{"formula": "β-Si3N4(0001) bearing 6.0 NH2 groups and 6.0 NH groups per nm²", "case": "reaction N-H* + AlMe2Cl → N-AlMeCl* + CH4 (first ligand exchange), 1.50 nm² cell", "xc": "r2SCAN+rVV10", "remark": "this method missed its lab check on barriers", "activation energy from the adsorbed state [eV]": 1.37, "energy of the transition state above the separated reactants [eV]": -0.40, "reverse barrier height with respect to the products in their adsorbed state [eV]": 1.14}
{"formula": "Si(111) with one H bonded to every outermost Si atom", "case": "etch step (*Si)SiF3 + H2O(g) → *SiH + SiF3(OH)(g) (H2O breaking the last Si-Si back bond), 1.15 nm² cell", "xc": "HSE06-D3(BJ)//r2SCAN+rVV10", "remark": "r2SCAN+rVV10 missed its lab check on barriers", "activation energy from the adsorbed state [eV]": 1.59, "ΔETS (relative to the separated reactants) [eV]": 1.41, "energy barrier of the back reaction from the adsorbed products [eV]": 2.35, "overall activation energy with desorption included, taken as the largest climb from any state to a later one [eV]": 1.59}
{"formula": "amorphous Al2O3 with 7.2 OH/nm²", "case": "reaction O-H* + HfCp2Me2 → O-Hf(C5H5)2Me* + CH4 (HfCp2Me2 = bis(cyclopentadienyl)dimethylhafnium), 1.11 nm² cell", "xc": "r2SCAN+rVV10", "remark": "this method missed its lab check on barriers; includes a surface proton's move; one patch of a glass that a learned potential made; the slab has a lower form", "activation barrier from the adsorbed state [eV]": 0.28}
{"formula": "(110) face of silicon capped with hydrogen atoms", "case": "reaction H* + H* → H2(g) (recombinative desorption) at two bonded surface atoms (Ge-H and Ge-H), 1.25 nm² cell", "xc": "RPBE//r2SCAN+rVV10", "remark": "r2SCAN+rVV10 missed its lab check on barriers; a higher saddle may lie on the way; other bonds change too; the surface rearranged as it relaxed", "activation barrier [eV]": 2.28, "reverse barrier height with respect to the products in their adsorbed state [eV]": 1.21}
{"formula": "hydroxylated α-cristobalite SiO2(101) with 4.9 single silanols per nm²", "case": "reaction OH* + aniline → NHPh* + H2O (surface group's replacement), 1.63 nm² cell", "xc": "HSE06-D3(BJ)//r2SCAN+rVV10", "remark": "not checked against measurements", "activation energy from the adsorbed state [eV]": 1.77, "energy of the transition state above the separated reactants [eV]": 0.89, "reverse barrier height with respect to the products in their adsorbed state [eV]": 1.08, "overall reaction barrier, maximum energy rise from any state to a subsequent state, including product desorption [eV]": 1.79}
{"formula": "hydrogen-passivated (2×1) reconstruction of the silicon (001) surface, outside the reaction site", "case": "reaction Ge2H6(g) → GeH3* + GeH3* (dissociative adsorption; GeH3 goes to the Si atom and GeH3 to the Sb atom) at the two atoms of one dimer (bare Si and bare Sb), 2.36 nm² cell", "xc": "HSE06-D3(BJ)//r2SCAN+rVV10 with a ωB97M-V cluster correction", "remark": "r2SCAN+rVV10 missed its lab check on barriers; a lower path may exist; other bonds change too; the surface rearranged as it relaxed", "activation energy from the start of the reaction path [eV]": 0.69, "energy of the transition state above the separated reactants [eV]": 0.23, "activation energy of the reverse reaction [eV]": 0.68, "overall reaction barrier, maximum energy rise from any state to a subsequent state [eV]": 0.69}
{"formula": "bare TiN(100) surface", "case": "reaction MoO2Cl2 → MoO2Cl* + Cl* at a full inhibitor layer of ethanethiol (bound by EtSH → C2H5S* + ½ H2; 5.0 per nm²), less one molecule per cell,, 1.78 nm² cell", "xc": "r2SCAN+rVV10", "remark": "not checked against measurements; from a constrained structure, not a true saddle; its electronic state is in doubt; the inhibitors move aside, over an unknown barrier", "activation barrier from the adsorbed state [eV]": 0.80}
{"formula": "Nb(110) with 3.3 Br per nm² on its terrace", "case": "etch step *NbBr + *Br → NbBr2(g) (the Nb is an adatom, and takes Br from the terrace), 1.23 nm² cell", "xc": "rev-vdW-DF2//r2SCAN+rVV10", "remark": "not checked against measurements", "activation barrier [eV]": 0.03, "energy barrier of the back reaction from the adsorbed products [eV]": 0.13}
{"formula": "OH-functionalized 4H-SiC(0001) with one group on each top-layer Si atom", "case": "reaction O-H* + MoO2Cl2 → O-MoOCl2(OH)*, 0.98 nm² cell", "xc": "optB88-vdW//r2SCAN+rVV10", "remark": "r2SCAN+rVV10 missed its lab check on barriers; a higher saddle may lie on the way; a lower path may exist; an unconfirmed saddle; on the hexagonally stacked one of this polytype's two terraces", "activation barrier from the adsorbed state [eV]": 1.55, "saddle-point energy relative to the isolated reactants [eV]": 1.07}
{"formula": "aminated monoclinic HfO2(001), with 3.8 bridging NH2 and 3.8 bridging OH per nm²", "case": "reaction N-H* + SiMe3(NMe2) → N-SiMe3* + HNMe2 (first ligand exchange), 1.06 nm² cell", "xc": "HSE06-D3(BJ)//r2SCAN+rVV10", "remark": "r2SCAN+rVV10 missed its lab check on barriers", "activation energy from the adsorbed state [eV]": 1.58, "energy of the transition state above the separated reactants [eV]": 0.72, "reverse barrier height with respect to the products in their adsorbed state [eV]": 1.63, "overall reaction barrier, maximum energy rise from any state to a subsequent state, including product desorption [eV]": 1.58}
{"formula": "otherwise clean Ge(111)-2×2 with adatoms", "case": "reaction Cl* + H* → HCl(g) (recombinative desorption) at an adatom and the nearest rest atom (Ge-Cl and Ge-H), 1.66 nm² cell", "xc": "r2SCAN+rVV10", "remark": "this method missed its lab check on barriers", "activation barrier [eV]": 1.27, "reverse barrier height with respect to the products in their adsorbed state [eV]": 0.11, "overall reaction barrier, maximum energy rise from any state to a subsequent state, including product desorption [eV]": 1.46}
{"formula": "amorphous TiO2 with 4.1 OH/nm²", "case": "reaction O-H* + SiMe2(NMe2)2 → O-SiMe2(NMe2)* + HNMe2 (SiMe2(NMe2)2 = bis(dimethylamino)dimethylsilane), 1.46 nm² cell", "xc": "rev-vdW-DF2//r2SCAN+rVV10", "remark": "r2SCAN+rVV10 missed its lab check on barriers; one patch of a glass that a learned potential made; the saddle may be that of another motion", "activation barrier from the adsorbed state [eV]": 0.34, "saddle-point energy relative to the isolated reactants [eV]": -0.82}
{"formula": "amorphous WO3 with 4.1 OH per nm² (a model of tungsten's native oxide)", "case": "reaction O-H* + Ru(EtCp)(NC4H4) → O-Ru(EtCp)* + pyrrole (Ru(EtCp)(NC4H4) = (ethylcyclopentadienyl)(pyrrolyl)ruthenium), 1.46 nm² cell", "xc": "HSE06-D3(BJ)//r2SCAN+rVV10", "remark": "r2SCAN+rVV10 missed its lab check on barriers; one patch of a glass that a learned potential made", "activation barrier from the adsorbed state [eV]": 0.51, "saddle-point energy relative to the isolated reactants [eV]": -1.09}